Compound  Symmetry  Case  Method  Remark  Result
Ca3P2  C2/m  -  r2SCAN+rVV10  -  highest mode slope 7.6 cm-1/GPa; highest mode Gruneisen parameter 0.94; least Gruneisen parameter of modes from 50 cm-1 -0.5; bulk modulus 42 GPa
orthorhombic Sr₂YCu₂AlO₇  Ima2, #46  -  DFT-r2SCAN  -  vibrational free energy (50 K) 59 meV/atom; vibrational free energy (100 K) 57 meV/atom; vibrational free energy (200 K) 47 meV/atom; vibrational free energy (298 K) 28 meV/atom; vibrational free energy (600 K) -68 meV/atom; vibrational free energy (1000 K) -250 meV/atom
monoclinic SrCa₂MoO₆  P2₁/c, #14  -  DFT-r2SCAN  has imaginary modes; without LO-TO splitting  highest zone-center phonon 772 cm-1
orthorhombic Ca₂NbWN₅  Cmc2₁, #36  evaluated at temperature T = 600 K  DFT-r2SCAN  -  median free path (heat carriers) 6.9 nm; median speed (heat carriers) 2.6 km/s; median lifetime (heat carriers) 2.7 ps
tetragonal AuAlSe₂  P4₂/m, #84  evaluated at temperature T = 300 K  r2SCAN+rVV10  -  frequency below which heat is carried (50%) 31 cm-1; frequency below which heat is carried (90%) 148 cm-1
2H-AgGaO₂  -  -  DFT-HSE06  -  electronic permittivity 5.07; refractive index 2.25; birefringence 0.085; reflectance below the gap 0.148; electronic polarisability 6.58 Å³ per formula unit
monoclinic SnSiO₃  P2/c, #13  evaluated at temperature T = 600 K  DFT-r2SCAN  -  median free path (heat carriers) 1.8 nm; median speed (heat carriers) 1.5 km/s; median lifetime (heat carriers) 1.4 ps
rhombohedral AgAsO₃  R3̄, #148  n-type conduction  r2SCAN + spin-orbit coupling  The undoped crystal's own electrons and holes change the coefficient by 10 μV/K or more up to 10¹⁸ per cm³ at 900 K, and the second set's often at heavier doping and lower temperature too. Those values hang on the gap, and on giving electrons and holes the same relaxation time. r2SCAN usually makes a gap too narrow. HSE06 gives these bands a gap of 2.17 eV  Seebeck coefficient at 600 K (doping 1e+18 per cm³) -422 μV/K; Seebeck coefficient at 600 K (doping 1e+19 per cm³) -230 μV/K; Seebeck coefficient at 600 K (doping 1e+20 per cm³) -80 μV/K
ZrAl3-type Pd₃Tl  -  -  r2SCAN + spin-orbit coupling  The undoped crystal's own electrons and holes change the coefficient by 10 μV/K or more up to 10²¹ per cm³ at 300 K, up to 10²¹ at 600 K and up to 10²¹ at 900 K, and the second set's often at heavier doping and lower temperature too. Those values, of which some even have their sign reversed, hang on the overlap, and on giving electrons and holes the same relaxation time  undoped Seebeck coefficient (300 K) 6 μV/K; undoped Seebeck coefficient (600 K) 3 μV/K; undoped Seebeck coefficient (900 K) -12 μV/K
buetschliite (K₂Ca(CO₃)₂)  -  n-type conduction  r2SCAN + spin-orbit coupling  -  Seebeck coefficient at 300 K (doping 1e+18 per cm³) -472 μV/K; Seebeck coefficient at 300 K (doping 1e+19 per cm³) -278 μV/K; Seebeck coefficient at 300 K (doping 1e+20 per cm³) -112 μV/K; Seebeck coefficient at 300 K (doping 1e+21 per cm³) -48 μV/K
hexagonal Zn₂Mn₃O₈  P6₃mc, #186  -  r2SCAN+U and HSE06  -  highest polar longitudinal frequency 730 cm-1
tetragonal WGe₂  I4/mmm, #139  -  PBEsol + spin-orbit coupling  -  phonon energy below which half of the resistivity at 77 K lies 15 meV
orthorhombic La₂Bi₂Ti₃O₁₂  Fmm2, #42  n-type conduction  r2SCAN + spin-orbit coupling  -  Seebeck coefficient at 300 K (doping 1e+18 per cm³) -459 μV/K; Seebeck coefficient at 300 K (doping 1e+19 per cm³) -261 μV/K; Seebeck coefficient at 300 K (doping 1e+20 per cm³) -76 μV/K; Seebeck coefficient at 300 K (doping 1e+21 per cm³) -33 μV/K
Na3CaMg3AlF14  R-3m  -  DFT-r2SCAN  -  rms displacement at 298 K (Al, c) 0.065 Å; rms displacement at 298 K (Al, perpendicular to c) 0.078 Å; rms displacement at 298 K (F, c) 0.101 Å; rms displacement at 298 K (F, perpendicular to c) 0.104 Å
Ba3ZnNb2O9  P-3m1  electrons  r2SCAN + spin-orbit coupling  -  Seebeck coefficient at 900 K (doping 1e+18 per cm³) -784 μV/K; Seebeck coefficient at 900 K (doping 1e+19 per cm³) -585 μV/K; Seebeck coefficient at 900 K (doping 1e+20 per cm³) -390 μV/K; Seebeck coefficient at 900 K (doping 1e+21 per cm³) -205 μV/K
monoclinic (H₃O)Nd(SO₄)₂  P2₁/c, #14  -  r2SCAN+rVV10  -  isochoric specific heat at 298 K 0.608 J/(g K)